Simulation summary

| Formula | Symmetry | Case | Method | Remark | Result |
|---|---|---|---|---|---|
| Bi3ScO7 | C2221 | electrons | r2SCAN + SOC | The undoped crystal's own electrons and holes change the coefficient by 10 μV/K or more up to 10²⁰ per cm³ at 300 K, up to 10²¹ at 600 K and up to 10²¹ at 900 K, and the second set's often at heavier doping and lower temperature too. Those values hang on the overlap, and on giving electrons and holes the same relaxation time. r2SCAN can close a real gap. HSE06 gives these bands a gap of 0.12 eV | thermopower at 900 K for a doping level of 1e+18 cm⁻³ -18 μV K⁻¹; thermopower at 900 K for a doping level of 1e+19 cm⁻³ -19 μV K⁻¹; thermopower at 900 K for a doping level of 1e+20 cm⁻³ -28 μV K⁻¹; thermopower at 900 K for a doping level of 1e+21 cm⁻³ -62 μV K⁻¹ |
| LaInTeO6 | P-31c, #163 | conduction-band electrons | HSE06 + SOC | - | thermopower at 900 K for a doping level of 1e+18 cm⁻³ -541 μV K⁻¹; thermopower at 900 K for a doping level of 1e+19 cm⁻³ -344 μV K⁻¹; thermopower at 900 K for a doping level of 1e+20 cm⁻³ -163 μV K⁻¹ |
| Cu2HgSnTe3Se | Cm | electrons | r2SCAN + SOC | The undoped crystal's own electrons and holes change the coefficient by 10 μV/K or more up to 10¹⁹ per cm³ at 300 K, up to 10²⁰ at 600 K and up to 10²⁰ at 900 K, and the second set's often at heavier doping and lower temperature too. Those values, of which some even have their sign reversed, hang on the overlap, and on giving electrons and holes the same relaxation time. r2SCAN can close a real gap. HSE06 gives these bands a gap of 0.15 eV | maximum PF/τ at room temperature 2.5 ×10¹⁰ W/(m K² s); maximum PF/τ at 600 K 8.6 ×10¹⁰ W/(m K² s); maximum PF/τ at 900 K 16 ×10¹⁰ W/(m K² s) |
| YCuS2 | P2_12_12_1, #19 | conduction-band electrons | r2SCAN + SOC | - | thermopower at 600 K for a doping level of 1e+18 cm⁻³ -542 μV K⁻¹; thermopower at 600 K for a doping level of 1e+19 cm⁻³ -346 μV K⁻¹; thermopower at 600 K for a doping level of 1e+20 cm⁻³ -172 μV K⁻¹; thermopower at 600 K for a doping level of 1e+21 cm⁻³ -93 μV K⁻¹ |
| LaNiGe2 | Cmcm, #63 | - | DFT-r2SCAN | - | Tc assuming an effective Coulomb repulsion μ* of 0.10 0.70 K; Tc assuming an effective Coulomb repulsion μ* of 0.16 0.00 K |
| purple plague (AuAl2) | Fm-3m, #225 | - | PBEsol + SOC | - | temperature coefficient of resistance (TCR) at room temperature 0.39 % per K; electrical resistivity at 77 K 0.87 μΩ cm; resistivity of a 8 nm nanowire along the most favorable of the three axes at room temperature 17 μΩ cm; current-weighted electron mean free path at room temperature 17 nm; Drude relaxation time at room temperature 15 fs; electronic thermal conductivity from the Wiedemann–Franz law at room temperature 110 W/m·K |
| marcasite-type CoSe2 | - | - | DFT-r2SCAN | without LO-TO splitting | highest-frequency Γ mode without LO–TO splitting 248 cm^-1 |
| ZnInGaSe2S2 | C2 | - | DFT-r2SCAN | signs depend on the cell's orientation | lattice-mediated part of the Pockels coefficient r43 -0.92 pm/V; lattice-mediated part of the Pockels coefficient r61 0.52 pm/V; lattice-mediated part of the Pockels coefficient r32 -0.53 pm/V; lattice-mediated part of the Pockels coefficient r12 0.26 pm/V; lattice-mediated part of the Pockels coefficient r63 -0.14 pm/V; lattice-mediated part of the Pockels coefficient r52 -0.13 pm/V |
| NiAlS2 | I2_12_12_1, #24 | 600 K | DFT-r2SCAN | - | phonon thermal conductivity in the a direction inside one 100 nm grain 1.4 W/m·K; single-grain lattice thermal conductivity κl (b axis, 100 nm grain) 1.3 W/m·K; intragranular κ_lat along the c axis (grain size 100 nm) 1.3 W/m·K |
| YNi2Si2 | I4/mmm, #139 | - | DFT-r2SCAN | - | intraband plasma frequency Ωp 5.1 eV; square root of the mean-square Fermi velocity 0.48 ×10⁶ m/s; density of states at the Fermi level for both spins 0.65 per eV per atom; λep 0.38; electron-phonon coupling parameter for transport 0.43; median phonon energy weighted by α_tr²F(ω)/ω 19 meV |
| TiAl3 | P6_3/mmc, #194 | - | DFT-r2SCAN | - | intraband plasma frequency Ωp 4.5 eV; square root of the mean-square Fermi velocity 0.48 ×10⁶ m/s; density of states at the Fermi level for both spins 0.54 per eV per atom; λep 0.42; electron-phonon coupling parameter for transport 0.44; median phonon energy weighted by α_tr²F(ω)/ω 26 meV |
| La4N2S3 | C2/m | electrons | r2SCAN + SOC | - | thermopower at 900 K for a doping level of 1e+18 cm⁻³ -669 μV K⁻¹; thermopower at 900 K for a doping level of 1e+19 cm⁻³ -471 μV K⁻¹; thermopower at 900 K for a doping level of 1e+20 cm⁻³ -273 μV K⁻¹; thermopower at 900 K for a doping level of 1e+21 cm⁻³ -83 μV K⁻¹ |